First-principles data

Crystal; Symmetry; System; Method; Remark; Density of states within about 0.4 eV of the Fermi level [states/eV per atom]
CaNi4AsP2; P4/mmm; Se substituting for P, 1 in 8; r2SCAN; -; 0.575
HfTi2TaN4; P3m1; Zr substituting for Ta (site 1 of 2), 16.7% Zr; HSE06; doubtful: the cell isn't fully relaxed; 0.271
Ca2MgAu4Ga3; P-4m2; Li substituting for Au (LiAu) (site 1 of 3), 1-in-16 replacement; LDA; -; 0.470
Pd2InO4; C2/c; Ga substituting for In (GaIn), 1-in-4 replacement; HSE06; -; 0.086
CaMo2O4; Cmcm; neutral vacant Mo site (VMo), 42-site supercell; PBEsol; -; 0.369
L12 NbRh3; -; Sb substituting for Nb (SbNb), 25% Sb doping; vdW-DF3-opt1; -; 0.712
Zr4NbC5; I4/mmm; Hf substituting for Nb (HfNb), 1-in-5 replacement; r2SCAN+D3(BJ); -; 0.187
HfSeTe; C2/m; -; TM; -; 0.154
SrHfP2; R3m; Te substituting for P (6-fold site), 1 in 14; r2SCAN; -; 0.188
YAlC; Cmcm; Ge substituting for Al, 1 in 12; r2SCAN+SOC; -; 0.183
HfIrAl5; P4/mmm; -; HSE06; -; 0.262
LaSc3Al8; P3m1; neutral vacant Sc site (VSc) (next to 12 Al, 1 La and 3 Sc), 36-site supercell; TASK; -; 0.484